DFT results

Mg2IrAl3 [R-3m, No. 166] | DFT-HSE06 | density of electronic states g(E) within roughly 0.2 eV on either side of the Fermi level: 0.289 states/eV per atom
Nb6Cu3Ag [Amm2, No. 38], (010) biaxial strain, ε_∥ = -2.25%, ε_⊥ = 0 | SG4 | density of electronic states g(E) within roughly 0.2 eV on either side of the Fermi level: 0.590 states/eV per atom
TiSiTa2C4 [P2/m, No. 10], with the lattice vectors of TiAlTa2C4 | r2SCAN+D3(BJ)+SOC | density of electronic states g(E) within roughly 0.2 eV on either side of the Fermi level: 0.315 states/eV per atom
Y2Fe4Si3Ge [Amm2], +1.2% biaxial strain in the (001) plane | WC | density of electronic states g(E) within roughly 0.2 eV on either side of the Fermi level: 0.780 states/eV per atom
LaNiGe [I41md, No. 109], with the lattice vectors of LaIrGe | DFT-HSE06 | density of electronic states g(E) within roughly 0.2 eV on either side of the Fermi level: 0.625 states/eV per atom
α-VIr [Cmmm] | SG4 (remark: doubtful: the average over energy may be far from the value at the Fermi level itself, and can even change the other way) | density of electronic states g(E) within roughly 0.2 eV on either side of the Fermi level: 0.678 states/eV per atom
MAX-phase Ta2GaC, -1.2% [1-100] uniaxial strain | DFT-HSE06 | density of electronic states g(E) within roughly 0.2 eV on either side of the Fermi level: 0.294 states/eV per atom | E(ε) − E(0): 2.028 meV/atom | σ_uniaxial (tensile > 0): -3.896 GPa
MoPt2-type VNi2, -2.4% (001) biaxial strain | r2SCAN-L | density of electronic states g(E) within roughly 0.2 eV on either side of the Fermi level: 0.795 states/eV per atom | mean magnitude of the group velocity on the Fermi surface: 3.661 10⁵ m/s